Computed values

SiGe [Cm], under -1% of biaxial strain in the (10-10) plane ({211} on the underlying cubic axes) by GGA-PBEsol -> a 6.823 Å, b lattice parameter 3.892 Å, unit-cell edge length c 9.521 Å
CaWO4 [I41/a] by GGA-PBE -> a 5.304 Å, unit-cell edge length c 11.52 Å [experiment: a = 5.242, c = 11.372 Å (scheelite, 298 K, X-ray diffraction)]
Ga5AlN6 [P3m1], O substituting for N (site 6 of 6), 5.56% O by GGA-PBEsol -> a 3.179 Å, unit-cell edge length c 15.55 Å, mean dopant-site bond length (CN = 4) 2.018 Å, lattice volume change on a per-atom basis 1.174 %
Mg₅In [P6̄2m] by r²SCAN -> a 5.499 Å, unit-cell edge length c 5.123 Å